First-principles data

amorphous InGaZnO4 of low density (5.53 g/cm³), O atom (bonded to 2 In and 1 Ga at 1.87 to 2.17 Å), defect-free, quenched sample 4 / LAK on r²SCAN geometries (remark: such values missed their lab check; a learned potential made the glass) / ¹⁷O quadrupole coupling constant (C_Q): 2.93 MHz
Ru_5 on the (101) face of α-cristobalite SiO2, single silanol number 4.9 OH/nm², unreacted with the surface / DFT-PBEsol (remark: the same calculation in r2SCAN+rVV10 missed its lab check; may include a change of the surface itself; rests on an intact structure that is metastable against reacting with the surface) / energy of the heaped or upright form less the flat-lying form: -2.62 eV
bare TiN(100), reaction [C4H3S]* + Ru(tmm)(CO)3 → [C4H3S]Ru(tmm)(CO)2* + CO (Ru(tmm)(CO)3 = tricarbonyl(trimethylenemethane)ruthenium) at a full inhibitor layer of thiophene (bound by thiophene → C4H3S* + ½ H2; 3.9 per nm²), 1.78 nm² cell / r²SCAN+rVV10 / net Bader charge of the reacting S atom at the TS: 0.05 e / net Bader charge of the reacting Ru atom at the TS: 0.82 e / net Bader charge of the reacting C atom at the TS: 1.16 e
NH3* → NH2* + H* on Ru(0001) precovered with 11.8 O/nm², 1.02 nm² cell / optB88-vdW//rev-vdW-DF2 (remark: the same calculation in rev-vdW-DF2 missed its lab check on clean surfaces' barriers) / activation energy (E_a) relative to the adsorbed reactant state: 2.02 eV / reverse activation energy relative to the separately adsorbed products: 0.59 eV / change in apparent activation energy relative to the clean surface, both measured from the gas phase: 0.23 eV
H interstitial in amorphous In-Ga-Zn-O (In:Ga:Zn = 1:1:4), charge 0, with H bonded to Zn at 1.71 Å, In at 1.98 Å, and 2.46 Å from the nearest O / DFT-r2SCAN (remark: a learned potential made the glass) / Bader charge of the hydrogen atom: -0.33 e
supported Ru_3 cluster on NH2- and NH-covered β-Si3N4(10-10) (4.5 and 4.5 per nm², respectively), lowest flat-lying form / r²SCAN+rVV10 (remark: may include a change of the surface itself) / r_min(Ru-Ru) within the cluster: 2.31 angstrom / minimum distance to surface N atoms: 2.13 angstrom / Q_Bader of the cluster: -0.07 e / net Hirshfeld spin moment of the cluster: 6.0 Bohr magnetons / adhesion energy from a single-point free-cluster reference at the supported geometry (positive if bound): 2.84 eV
a free-standing (111) film of 5 cation layers cut from polar orthorhombic (Pca21) Hf0.5Zr0.5O2, polar axis c, Hf and Zr in alternate planes, 1×2 cell, with 3 × (F⁻ added on the positive face and O replaced by F on the negative face) per 91 Å² cell / r²SCAN+rVV10 (remark: not checked against measurements) / E_rel of the parent crystal (reference: bulk monoclinic P21/c): 38.7 meV per cation / electron potential energy in vacuum outside the positive polar surface minus that outside the negative one: 0.60 eV / IP − IP_bare (each from the bulk valence band edge and averaged over both faces): -0.38 eV
HfO2(-111) (monoclinic, chlorinated, terminal Cl 2.3/nm², bridging Cl 6.9/nm²), reaction Cl* + SiMe3(NMe2) → NMe2* + SiMe3Cl (SiMe3(NMe2) = (dimethylamino)trimethylsilane), 1.31 nm² cell / r²SCAN+rVV10 (remark: this method missed its lab check on barriers; includes the strain of a crowded layer) / activation barrier relative to the adsorbed state: 3.00 eV / transition-state energy referenced to the reactants at infinite separation: 2.49 eV